DFT results

compound & symmetry & case & theory & remark & specific surface energy [J/m^2] \\
\hline
(001) ScHfAg surface & Pnma & film 12.1 angstroms in thickness & WC & doubtful: it includes the strain energy of another functional's geometry & 2.2 \\
(101) La$_{4}$YSn$_{3}$ surface & I4/mcm & film 8.3 angstroms in thickness & MACE-MPA-0 (machine-learned potential) & - & 0.8 \\
(100) NaLiTe surface & P4/nmm & film 6.7 angstroms in thickness & rMS-RPBEl & doubtful: it includes the strain energy of another functional's geometry & 0.4 \\
(010) CaMg$_{3}$Zn surface & P2$_{1}$/m & film 8.5 angstroms in thickness & PBEsol & - & 0.8 \\
(100) VW$_{2}$GeSi$_{5}$ surface & Fmm2 & film 4.5 angstroms in thickness & HSE06 & doubtful: it includes the strain energy of another functional's geometry & 2.3 \\
(100) Si$_{2}$CGe surface & C2 & film 6.9 angstroms in thickness & r2SCAN & - & 1.2 \\
CoPtSi & F-43m & (110) surface, 3.9 Å film & PBEsol+SOC & - & 2.2 \\
(10$\bar{1}$0) YPd$_{2}$Sn surface & P6$_{3}$/mmc & film 7.8 angstroms in thickness & PET-MAD-S 1.6 (machine-learned potential) & - & 1.6 \\